Simulation summary

Within LDA, wurtzite GaN with Zn on 16.7% of the cation sites and Hf on 16.7% of the cation sites ((0001) film at 0% biaxial strain, one quasi-random Ga32Zn8Hf8N48 cell) (remark: the same calculation in r2SCAN+rVV10 missed its lab check) is found to have an ε∞ (E ⊥ c) of 6.36 and an εzz^∞ (z ∥ c) of 6.58.

La-substituted wurtzite Al0.75Sc0.25N (16.7% cation-site substitution) ((0001) thin film under +2% biaxial strain, one quasirandom Al28Sc12La8N48 supercell) was studied in r²SCAN (remark: the same calculation in r2SCAN+rVV10 missed its lab check), where its ε∞ (E ⊥ c) equals 5.66 and its εzz^∞ (z ∥ c) equals 5.77.

Within HSE06, AlN (wurtzite), B content 12.5% and Y content 12.5% of cation sites (unstressed, disorder represented by a single Al36B6Y6N48 quasirandom cell) (remark: the same calculation in r2SCAN+rVV10 missed its lab check) is found to have an ε∞ (E ⊥ c) of 4.56 and an εzz^∞ (z ∥ c) of 4.66.

Within r2SCAN+rVV10, Y-substituted wurtzite AlN (41.7% cation-site substitution) (unstressed, disorder represented by a single Al28Y20N48 quasirandom cell) (remark: this method missed its lab check) is found to have an ε∞ (E ⊥ c) of 5.37 and an εzz^∞ (z ∥ c) of 5.43.

Within r2SCAN+rVV10, wurtzite Al0.67Sc0.33N with Ca on 8.33% of the cation sites and Hf on 8.33% of the cation sites (stress-free, one quasi-random Al24Sc16Hf4Ca4N48 cell) (remark: this method missed its lab check) is found to have an ε∞ (E ⊥ c) of 5.30 and an εzz^∞ (z ∥ c) of 5.59.

Within LDA, wurtzite Al0.67Sc0.33N with Ca on 8.33% of the cation sites and O on 8.33% of the anion sites (stress-free, one quasi-random Al28Sc16Ca4N44O4 cell) (remark: the same calculation in r2SCAN+rVV10 missed its lab check) is found to have an ε∞ (E ⊥ c) of 5.34 and an εzz^∞ (z ∥ c) of 5.54.

Within r²SCAN, wurtzite Al0.75Sc0.25N with Be on 18.8% of the cation sites and compensating vacancies on 6.25% of the N sites (unstressed, disorder represented by a single Al27Sc12Be9N45 quasirandom cell) (remark: the same calculation in r2SCAN+rVV10 missed its lab check) is found to have an ε∞ (E ⊥ c) of 4.77 and an εzz^∞ (z ∥ c) of 5.01.

wurtzite ZnO with Mg on 50% of the cation sites ((0001) film at -1% biaxial strain, one quasi-random Zn24Mg24O48 cell) was studied in LDA (remark: the same calculation in r2SCAN+rVV10 missed its lab check), where its ε∞ (E ⊥ c) equals 3.67 and its εzz^∞ (z ∥ c) equals 3.77.

GaN (wurtzite), Ca content 33.3% and Ta content 16.7% of cation sites (unstressed, disorder represented by a single Ga24Ca16Ta8N48 quasirandom cell) was studied in r²SCAN (remark: the same calculation in r2SCAN+rVV10 missed its lab check), where its ε∞ (E ⊥ c) equals 5.76 and its εzz^∞ (z ∥ c) equals 5.81.

AlN (wurtzite), Ca content 16.7% and Ti content 16.7% of cation sites ((0001) thin film under +1% biaxial strain, one quasirandom Al32Ca8Ti8N48 supercell) was studied in r²SCAN (remark: the same calculation in r2SCAN+rVV10 missed its lab check), where its ε∞ (E ⊥ c) equals 5.16 and its εzz^∞ (z ∥ c) equals 5.35.

Within HSE06, Gd-substituted wurtzite Al0.67Sc0.33N (16.7% cation-site substitution) (unstressed, disorder represented by a single Al24Sc16Gd8N48 quasirandom cell) (remark: the same calculation in r2SCAN+rVV10 missed its lab check) is found to have an ε∞ (E ⊥ c) of 5.18 and an εzz^∞ (z ∥ c) of 5.35.

Within PBEsol, wurtzite-phase ZnO (+2% biaxial strain in the (0001) plane of the film) (remark: the same calculation in r2SCAN+rVV10 missed its lab check) is found to have an ε∞ (E ⊥ c) of 5.32 and an εzz^∞ (z ∥ c) of 5.27.

Within r²SCAN, wurtzite Al0.67Sc0.33N carrying Ti on the cation sublattice at 8.33% site occupancy and C on the anion sublattice at 8.33% site occupancy (unstressed, disorder represented by a single Al28Sc16Ti4C4N44 quasirandom cell) (remark: the same calculation in r2SCAN+rVV10 missed its lab check) is found to have an ε∞ (E ⊥ c) of 5.55 and an εzz^∞ (z ∥ c) of 5.92.

Within HSE06, Gd-substituted wurtzite Al0.75Sc0.25N (8.33% cation-site substitution) (unstressed, disorder represented by a single Al32Sc12Gd4N48 quasirandom cell) (remark: the same calculation in r2SCAN+rVV10 missed its lab check) is found to have an ε∞ (E ⊥ c) of 4.85 and an εzz^∞ (z ∥ c) of 5.02.

Within r²SCAN, AlN (wurtzite), Mg content 12.5% and Sn content 12.5% of cation sites (unstressed, disorder represented by a single Al36Mg6Sn6N48 quasirandom cell) (remark: the same calculation in r2SCAN+rVV10 missed its lab check) is found to have an ε∞ (E ⊥ c) of 4.56 and an εzz^∞ (z ∥ c) of 4.81.

Within PBEsol, wurtzite Al0.67Sc0.33N with B on 8.33% of the cation sites (stress-free, one quasi-random Al28Sc16B4N48 cell) (remark: the same calculation in r2SCAN+rVV10 missed its lab check) is found to have an ε∞ (E ⊥ c) of 5.59 and an εzz^∞ (z ∥ c) of 5.90.

Within r²SCAN, Al0.67Sc0.33N:P (wurtzite, 4.17% of anion sites substituted) (unstressed, disorder represented by a single Al32Sc16P2N46 quasirandom cell) (remark: the same calculation in r2SCAN+rVV10 missed its lab check) is found to have an ε∞ (E ⊥ c) of 5.15 and an εzz^∞ (z ∥ c) of 5.52.

Y-substituted wurtzite Al0.67Sc0.33N (2.08% cation-site substitution) (unstressed, disorder represented by a single Al31Sc16YN48 quasirandom cell) was studied in r²SCAN (remark: the same calculation in r2SCAN+rVV10 missed its lab check), where its ε∞ (E ⊥ c) equals 5.02 and its εzz^∞ (z ∥ c) equals 5.24.

AlN (wurtzite), In content 4.17% and Y content 4.17% of cation sites (unstressed, disorder represented by a single Al44In2Y2N48 quasirandom cell) was studied in PBEsol (remark: the same calculation in r2SCAN+rVV10 missed its lab check), where its ε∞ (E ⊥ c) equals 4.81 and its εzz^∞ (z ∥ c) equals 5.02.

wurtzite GaN with B on 2.08% of the cation sites (stress-free, one quasi-random Ga47BN48 cell) was studied in PBEsol (remark: the same calculation in r2SCAN+rVV10 missed its lab check), where its ε∞ (E ⊥ c) equals 5.84 and its εzz^∞ (z ∥ c) equals 6.02.

Within LDA, AlN (wurtzite), Zn content 8.33% and Ti content 8.33% of cation sites ((0001) thin film under +1% biaxial strain, one quasirandom Al40Zn4Ti4N48 supercell) (remark: the same calculation in r2SCAN+rVV10 missed its lab check) is found to have an ε∞ (E ⊥ c) of 5.06 and an εzz^∞ (z ∥ c) of 5.53.

Within PBEsol, wurtzite Al0.75Sc0.25N with Zn on 4.17% of the cation sites and Si on 4.17% of the cation sites (stress-free, one quasi-random Al32Sc12Si2Zn2N48 cell) (remark: the same calculation in r2SCAN+rVV10 missed its lab check) is found to have an ε∞ (E ⊥ c) of 5.29 and an εzz^∞ (z ∥ c) of 5.57.

GaN (wurtzite), Zn content 4.17% and Sn content 4.17% of cation sites (unstressed, disorder represented by a single Ga44Zn2Sn2N48 quasirandom cell) was studied in r²SCAN (remark: the same calculation in r2SCAN+rVV10 missed its lab check), where its ε∞ (E ⊥ c) equals 5.52 and its εzz^∞ (z ∥ c) equals 5.69.

Within r2SCAN+rVV10, Al0.75Sc0.25N (wurtzite), Ca content 4.17% and Hf content 4.17% of cation sites (unstressed, disorder represented by a single Al32Sc12Hf2Ca2N48 quasirandom cell) (remark: this method missed its lab check) is found to have an ε∞ (E ⊥ c) of 4.97 and an εzz^∞ (z ∥ c) of 5.19.

Within PBEsol, wurtzite GaN with La on 33.3% of the cation sites ((0001) film at -3% biaxial strain, one quasi-random Ga32La16N48 cell) (remark: the same calculation in r2SCAN+rVV10 missed its lab check) is found to have an ε∞ (E ⊥ c) of 7.62 and an εzz^∞ (z ∥ c) of 7.81.

wurtzite Al0.75Sc0.25N with Si on 6.25% of the cation sites and compensating vacancies on 2.08% of the cation sites (stress-free, one quasi-random Al32Sc12Si3N48 cell) was studied in r2SCAN+rVV10 (remark: this method missed its lab check), where its ε∞ (E ⊥ c) equals 4.80 and its εzz^∞ (z ∥ c) equals 5.02.

In-substituted wurtzite Al0.67Sc0.33N (2.08% cation-site substitution) (unstressed, disorder represented by a single Al31Sc16InN48 quasirandom cell) was studied in r²SCAN (remark: the same calculation in r2SCAN+rVV10 missed its lab check), where its ε∞ (E ⊥ c) equals 4.99 and its εzz^∞ (z ∥ c) equals 5.24.

Within r2SCAN+rVV10, Mg-substituted wurtzite ZnO (58.3% cation-site substitution) (unstressed, disorder represented by a single Mg28Zn20O48 quasirandom cell) (remark: this method missed its lab check) is found to have an ε∞ (E ⊥ c) of 3.29 and an εzz^∞ (z ∥ c) of 3.36.

GaN (wurtzite), Ca content 16.7% and Hf content 16.7% of cation sites ((0001) thin film under +2% biaxial strain, one quasirandom Ga32Ca8Hf8N48 supercell) was studied in r²SCAN (remark: the same calculation in r2SCAN+rVV10 missed its lab check), where its ε∞ (E ⊥ c) equals 5.86 and its εzz^∞ (z ∥ c) equals 5.93.

Lu-substituted wurtzite GaN (33.3% cation-site substitution) ((0001) thin film under -1% biaxial strain, one quasirandom Ga32Lu16N48 supercell) was studied in PBEsol (remark: the same calculation in r2SCAN+rVV10 missed its lab check), where its ε∞ (E ⊥ c) equals 6.30 and its εzz^∞ (z ∥ c) equals 6.48.

Lu-substituted wurtzite Ga0.75Sc0.25N (4.17% cation-site substitution) (unstressed, disorder represented by a single Ga34Sc12Lu2N48 quasirandom cell) was studied in r²SCAN (remark: the same calculation in r2SCAN+rVV10 missed its lab check), where its ε∞ (E ⊥ c) equals 5.72 and its εzz^∞ (z ∥ c) equals 5.85.

Within PBEsol, wurtzite GaN with Sc on 50% of the cation sites, with the dopants filling whole columns along c (stress-free, Ga24Sc24N48 cell) (remark: the same calculation in r2SCAN+rVV10 missed its lab check) is found to have an ε∞ (E ⊥ c) of 6.39 and an εzz^∞ (z ∥ c) of 6.58.